First-principles data

With RPBE on r²SCAN geometries, we obtain for vacancy-assisted platinum migration in trigonal Ni2Al3 (space group P-3m1) (replacing aluminum, with an aluminum-site vacancy as its partner) (remark: not checked against measurements; an upper bound; activation energies built on it missed their lab check) a migration barrier (within the (001) plane) of 1.30 eV, a upper bound on the migration barrier (in all three dimensions) of 2.06 eV and a top of the highest hop in which the guest moves (above the lowest guest-vacancy pair) of 1.20 eV. Calculations on vacancy-assisted bismuth migration in cubic NiAl (space group Pm-3m) (replacing aluminum, with an aluminum-site vacancy as its partner) with DFT (r2SCAN) (remark: not checked against measurements; an upper bound; activation energies built on it missed their lab check) yield a migration barrier (in all three dimensions) of 2.59 eV and a top of the highest hop in which the guest moves (above the lowest guest-vacancy pair) of 1.30 eV. Calculations on diffusion of the pair of substitutional Cl and a vacancy on Si sites along the (101) twin boundary in C54 TiSi2 (conventional cell with a the shortest and c the longest edge) with RPBE (remark: not checked against measurements) yield a migration barrier (along [010]) of 2.25 eV, a migration barrier (along [-101]) of 2.28 eV, a migration barrier in the easiest direction minus the bulk's of 1.13 eV and a migration barrier in the easiest direction minus the bulk's, plus the segregation energy of -0.18 eV. With PBEsol on r²SCAN geometries, we obtain for tantalum interstitial migration in cubic Mo3Si (space group Pm-3n) (remark: not checked against measurements) a migration barrier (in all three dimensions) of 1.99 eV, a solution energy at the highest saddle (against bulk Ta) of 9.22 eV, an energy of the true interstitial above the lowest form, where it takes a host atom's site of 1.47 eV and a migration barrier as a true interstitial, never resting on a host atom's site of 0.97 eV. With DFT-PBEsol, we obtain for diffusion of the interstitial O along the Σ5 (310)[001] symmetric tilt grain boundary in θ-CuAl2 (remark: not checked against measurements) a migration barrier (along [001]) of 0.91 eV, a migration barrier (along [1-30]) of 2.18 eV, a migration barrier in the easiest direction minus the bulk's of -0.28 eV and a migration barrier in the easiest direction minus the bulk's, plus the segregation energy of -0.45 eV. Calculations on Hf migration by the vacancy mechanism in RhSi (space group Pnma) (on Rh's site, paired with a vacancy of Rh, axes b < a < c) with PBEsol on r²SCAN geometries (remark: not checked against measurements; an upper bound; activation energies built on it missed their lab check) yield a migration barrier (along [010]) of 2.95 eV, a upper bound on the migration barrier (within the (001) plane) of 3.16 eV, a upper bound on the migration barrier (in all three dimensions) of 3.83 eV and a top of the highest hop in which the guest moves (above the lowest guest-vacancy pair) of 1.90 eV. With PBEsol on r²SCAN geometries, we obtain for platinum interstitial migration in hexagonal Ti2AlN (space group P6_3/mmc) (remark: not checked against measurements) a migration barrier (within the (001) plane) of 0.29 eV and a solution energy at the highest saddle (against bulk Pt) of 0.65 eV. Calculations on Cu migration by the vacancy mechanism in Mo3Al (space group Pm-3n) (on Mo's site, paired with a vacancy of Mo) with DFT (r2SCAN) (remark: not checked against measurements; an upper bound; activation energies built on it missed their lab check) yield a migration barrier (along [010]) of 3.17 eV, a upper bound on the migration barrier (in all three dimensions) of 3.30 eV and a top of the highest hop in which the guest moves (above the lowest guest-vacancy pair) of 1.79 eV. With optB86b-vdW on r²SCAN geometries, we obtain for iridium interstitial migration in hexagonal Ta2AlC (space group P6_3/mmc) (remark: not checked against measurements) a migration barrier (within the (001) plane) of 0.47 eV, a upper bound on the migration barrier (in all three dimensions) of 9.82 eV and a solution energy at the highest saddle (against bulk Ir) of 1.00 eV. With RPBE on r²SCAN geometries, we obtain for Al migration by the interstitial mechanism in HfB2 (space group P6/mmm) (remark: not checked against measurements) a migration barrier (in all three dimensions) of 4.31 eV, an energy of the true interstitial above the lowest form, where it takes a host atom's site of 3.99 eV and a migration barrier as a true interstitial, never resting on a host atom's site of 0.32 eV. With PBEsol on r²SCAN geometries, we obtain for vacancy-assisted tin migration in orthorhombic Mo2C (space group Pbcn) (replacing molybdenum, paired with a molybdenum vacancy, with a < c < b) (remark: not checked against measurements; activation energies built on it missed their lab check) a migration barrier (in all three dimensions) of 3.99 eV and a top of the highest hop in which the guest moves (above the lowest guest-vacancy pair) of 2.28 eV. Calculations on diffusion of the pair of substitutional Ta and a vacancy on Al sites in bulk L12 Al3Sc with RPBE (remark: not checked against measurements) yield a migration barrier of 1.52 eV. Calculations on vacancy-assisted iridium migration in orthorhombic MoN (space group Pnma) (Mo-site substitution plus Mo vacancy, b < c < a cell convention) with RPBE on r²SCAN geometries (remark: not checked against measurements; the perfect host can distort, which makes this less sure; activation energies built on it missed their lab check) yield a migration barrier (along [010]) of 2.77 eV, a upper bound on the migration barrier (in all three dimensions) of 2.86 eV and a top of the highest hop in which the guest moves (above the lowest guest-vacancy pair) of 1.74 eV. With optB86b-vdW on r²SCAN geometries, we obtain for zinc interstitial migration in hexagonal NbB2 (space group P6/mmm) (remark: not checked against measurements) a migration barrier (in all three dimensions) of 3.26 eV, a solution energy at the highest saddle (against bulk Zn) of 10.61 eV, an energy of the true interstitial above the lowest form, where it takes a host atom's site of 3.11 eV and a migration barrier as a true interstitial, never resting on a host atom's site of 0.14 eV. Calculations on helium interstitial migration in theta-TaN (space group P-6m2) (path: the lowest for long-range travel along one line) with DFT-PBEsol (remark: not checked against measurements) yield a migration barrier of 1.07 eV, a migration volume (positive if pressure raises the barrier) of -0.1 Å³, a slope of the migration barrier with tensile biaxial strain in the (001) plane of -41 meV/% and a slope of the migration barrier with tensile strain under uniaxial stress along [100] of -14 meV/%. Calculations on the Mo adatom on MoSi2(112) (C11b, Si termination) (top atoms rearranged into the most stable geometry found in the bulk-terminated surface cell) with DFT-PBEsol (remark: the same calculation in r2SCAN missed its lab check on pure metals' adatoms; a lower path may exist; may depend on the cell's size; uses lower magnetic states in which it wasn't relaxed; this form of the face wouldn't be stable in equilibrium) yield a migration barrier (along [11-1]) of 1.60 eV, a migration barrier (across [11-1]) of 1.61 eV and a migration barrier counted from the lowest metastable state on its path (across [11-1]) of 0.84 eV.